Simulation summary

| Crystal | Symmetry | System | Method | Remark | Result |
|---|---|---|---|---|---|
| ZrKSe₂F(010) surface | P2₁/m, No. 11 | 7.7 Å film | r²SCAN | - | conduction band minimum below the vacuum level 3.3 eV |
| rock-salt ZrN(110) surface | - | 9.7 Å film | HSE | - | density of states within about 0.2 eV of the Fermi energy 0.312 states/eV per atom |
| Co₄FeGe | C2/m, No. 12 | - | GGA-PBEsol | - | B0 218 GPa |
| Cs2AgBiCl6 | I4/m | (100) surface, 7.5 Å film | r²SCAN | doubtful: it includes the strain energy of another functional's geometry | E_surf 0.3 J/m2 |
| Sn₃TaS₂Se₆ | P2/m, No. 10 | - | PET-MAD-S 1.6 (machine-learned potential) | doubtful: it includes the strain energy of another functional's geometry | E_f -0.5 eV/atom |
| NiIrBaSi₂(100) surface | I4̄m2, No. 119 | 8.0 Å film | r²SCAN | - | workfunction 3.2 eV |
| GaZn₃Ca(100) surface | I4mm, No. 107 | 8.3 Å film | SCAN+rVV10 | doubtful: it includes the strain energy of another functional's geometry | E_surf 1.2 J/m2 |
| Mn₄GeS₈(001) surface | F4̄3m, No. 216 | 4.6 Å film | r²SCAN | - | net magnetization 1.2 μB per atom |
| NpH₂(111) surface | Fm3̄m, No. 225 | 11.8 Å film | r²SCAN | not the ground state | density of states within about 0.2 eV of the Fermi energy 0.837 states/eV per atom; spin polarization near EF 62.99 %; max. atomic spin moment ms 3.230 μB |
| YPt2Cu | P4/mmm | neutral Cu-on-Y antisite, 32-atom cell | GGA-PBEsol | - | density of states within about 0.4 eV of the Fermi energy 0.218 states/eV per atom |
| Ga₂IrHf₅ | Fmmm, No. 69 | Sc replacing Hf (ScHf) (6-fold site), 1 in 20 | MS-B86bl | doubtful: it includes the strain energy of another functional's geometry | energy of substitution 0.0 eV |
| Zr | Fm-3m | (110) surface, 14.2 Å film | HSE | - | density of states within about 0.2 eV of the Fermi energy 1.037 states/eV per atom |